First-principles data

## Sn for Si in plane 4 (site 1, with 4 Si as neighbours) at a contact of amorphous Ti0.50Si0.50 on Si, sample 14
r2SCAN (our DFT code, unrelaxed, k points: 2, spin orbit: False) results
segregation energy from the bulk: -0.04 eV
shift of the electron barrier: -0.009 eV

## oxygen diffusion hop along the Si⁴⁺–O–Si⁴⁺ pathway in model C of amorphous SiO₂ (across 14, ∠Si–O–Si = 127°)
hybrid DFT (HSE06) results
formation energy relative to the atom in crystalline Si: 4.69 eV
energy change in the hop: 0.000 eV
migration barrier: 1.18 eV

## Ru (101̄2) grain boundary
LDA (CP2K, unrelaxed, basis: double-ζ polarised, mesh ang: 28, transmission mesh ang: 130) results
specific resistance: 0.554 fΩ m²

## Σ11 (113) coincidence site lattice (CSL) boundary in Cu
PET-MAD (a learned potential) results
boundary energy: 0.34 J/m²
excess volume: 0.152 Å

## substitutional Ga on Si site 1 (3 Ti, 2 Ge and 1 Si neighbors) in plane 1 of the amorphous Ti₀.₆₂(Si,Ge)0.38/Si₀.₅Ge₀.₅ interface (sample 3)
r2SCAN (VASP, relaxed, k points: 4) results
segregation energy from the bulk: -0.63 eV
shift of the electron barrier: -0.038 eV
volume added by the dopant: 2.99 Å³

## Mo Σ3(111) grain boundary with O at interstitial site 2 (2-fold supercell)
DFT (r2SCAN) results
segregation energy per defect: -2.56 eV
boundary energy: 0.87 J/m²
excess volume: 0.391 Å
specific resistance: 0.743 fΩ m²

## O adsorbed on an Al/Mo/Al(111) sandwich structure strained by +2%
HSE06 (our DFT code, free layers: 4, k points: 18, layers: 7, vacuum ang: 20) results
O adsorption energy at 1/4 ML: -4.26 eV
change in work function at 1/4 ML: -0.04 eV

## substitutional As on Ge site 3 (5 Ti and 2 Ge neighbors) in the film of the amorphous Ti₀.₅₀Ge₀.₅₀/Ge contact (sample 1)
HSE06 with spin–orbit coupling results
segregation energy from the bulk: -1.20 eV
shift of the electron barrier: -0.041 eV

## a Σ11(332) grain boundary in Mo with its roomy atom taken out
r2SCAN (VASP, on a learned potential's structure, cutoff ev: 450, mesh ang: 32, semicore: True) results
segregation energy per defect: -3.03 eV

## oxygen on Al(111), after 1000 L of O2 at 250 K
kinetic Monte Carlo on r2SCAN (VASP) results
oxygen coverage: 0.99 ML

## selenium impurity in a cavity of the amorphous Ti₀.₅₀Si₀.₅₀ overlayer at its contact with the silicon substrate (site 2, neighbouring 2 Ti and 6 Si, sample 1)
r2SCAN (VASP, relaxed, cutoff ev: 420, datasets: semicore) results
segregation energy from the bulk: -1.86 eV
shift of the electron barrier: 0.06 eV
volume added by the dopant: 13.5 Å³

## Ge migration along O-Si⁴⁺-O at the Si(110)/SiO₂ interface (model B, around site 9, Si-O-Si angles 130° and 122°)
hybrid DFT (HSE06) results
energy change in the hop: -2.65 eV

## (101̄4) grain boundary in ruthenium with carbon occupying interstitial position 1
LDA (SIESTA, unrelaxed, basis: single-ζ polarised, mesh ang: 24, reach ang: 9, transmission mesh ang: 90) results
specific resistance: 0.674 fΩ m²

## O on the Ru(0001)-supported Ir monolayer with an interlayer of Os
the mean of r2SCAN and BEEF-vdW results
O adsorption energy at 1/4 ML: -1.40 eV
O adsorption energy from 1/4 to 1/2 ML: -1.09 eV
O adsorption energy from 1/2 to 1 ML: 0.01 eV
energy of swapping the top two layers under oxygen: -0.13 eV/atom

## oxygen on a monolayer of Co on Ni(111) at +1% strain
RPA (VASP, k points: 20) results
O adsorption energy at 1/4 ML: -2.59 eV

## Σ9(221) boundary in rhodium with oxygen segregated to interstitial site 1
r2SCAN (VASP, on a learned potential's structure, cutoff ev: 450, mesh ang: 32, semicore: True) results
segregation energy per defect: -1.06 eV

## Σ9(114) boundary in tungsten with sulfur segregated to interstitial site 1
DFT (r2SCAN) results
excess volume: 0.750 Å
specific resistance: 1.765 fΩ m²

## O₂ on Rh(111) at an oxygen coverage of 1/2 ML
the mean of r2SCAN and BEEF-vdW results
O2 dissociation barrier: 0.45 eV
O2 dissociative adsorption energy: -1.57 eV
work function before O2 arrives: 6.44 eV

## a-Ti₀.₅₀(Si,Ge)0.50/Si₀.₅Ge₀.₅ interface with Se replacing Si in the amorphous film (site 1, neighboring 3 Ge and 1 Si, wide sample 1)
HSE06 with spin–orbit coupling results
segregation energy from the bulk: -2.35 eV
shift of the electron barrier: -0.197 eV

## silicon contacted by amorphous Ti₀.₅₀Si₀.₅₀ (wide sample 6) with B in place of Si at site 5 of plane 2 (4 neighboring Si atoms)
r2SCAN (VASP, unrelaxed, cells: 2) results
segregation energy from the bulk: -0.65 eV
shift of the electron barrier: 0.150 eV

## substitutional C on Si site 7 (7 Ti and 2 Si neighbors) in the film of the amorphous Ti₀.₆₂Si₀.₃₈/Si contact (sample 1)
DFT (r2SCAN) results
volume added by the dopant: -6.21 Å³
energy left once the dopant is taken out: 0.00051 eV
volume change left once the dopant is taken out, in size: 0.048 Å³

## P for Ge in plane 2 (site 1, with 2 Ge and 2 Si as neighbours) at a contact of amorphous Ti0.50(Si,Ge)0.50 on Si0.5Ge0.5, sample 2
r2SCAN (our DFT code, on VASP's structure) results
segregation energy from the bulk: -0.43 eV
shift of the electron barrier: -0.106 eV

## arsenic in place of germanium at site 3, coordinated to 1 Ti and 3 Si, inside the amorphous Ti₀.₅₀(Si,Ge)0.50 layer contacting the Si₀.₅Ge₀.₅ substrate (sample 7)
HSE06 (our DFT code, unrelaxed) results
segregation energy from the bulk: -0.95 eV
shift of the electron barrier: -0.142 eV

## B migration along the Si⁰–Si²⁺–O path at the Si(001)/SiO₂ interface (model B, entry 34, Si–Si bond length 2.34 Å, Si–O–Si bond angle 145°)
HSE06 (CP2K, on relaxed structures) results
energy change in the hop: 0.530 eV

## SiH(NH₂) insertion into H₃C-SiH₃
MP2 (Psi4) results
reaction energy: -153.08 kJ/mol

## atomic oxygen on a -4.5% strained Ni(111) surface
BEEF-vdW (VASP) results
O adsorption energy at 1/4 ML: -2.00 eV
O adsorption energy from 1/4 to 1/2 ML: -0.62 eV

## (101̄1) grain boundary in ruthenium with sulfur occupying interstitial position 2
LDA (VASP, on a learned potential's structure, grain ang: 14, mesh ang: 32, relaxed ang: 10) results
segregation energy per defect: -0.18 eV
boundary energy: 0.45 J/m²

## Si hopping along Si⁰-Si³⁺-O at a Si(110)/SiO2 interface, model D (entry 1: Si-Si 2.29 Å, Si-O-Si 115°) at -0.1% strain
HSE06 (CP2K, on relaxed structures) results
migration barrier: 0.51 eV

## sample 2 of the contact of amorphous Mo₀.₃₃Si₀.₆₇ on silicon with Si replaced by Sb at plane 5, site 1 (4 Si neighbours)
HSE06 with spin–orbit coupling results
segregation energy from the bulk: -0.47 eV
shift of the electron barrier: -1.113 eV

## atomic oxygen on a +0.6% strained Pd(111) surface
HSE06 (our DFT code, free layers: 3, k points: 12, layers: 7) results
O adsorption energy at 1/4 ML: -1.41 eV
O adsorption energy from 1/4 to 1/2 ML: -0.53 eV
change in work function at 1/4 ML: 0.59 eV

## oxygen on the (0001) face of zirconium after a 30-langmuir dose of O₂ at 300 K
r2SCAN (VASP) results
adsorption energy of the last O atoms: -6.12 eV
mean O adsorption energy: -6.20 eV

## Al for Si in plane 1 (site 2, with 3 Ti and 4 Si as neighbours) at a contact of amorphous Ti0.62Si0.38 on Si, sample 2
DFT (r2SCAN) results
volume added by the dopant: 2.98 Å³
energy left once the dopant is taken out: 0.00070 eV
volume change left once the dopant is taken out, in size: 0.19 Å³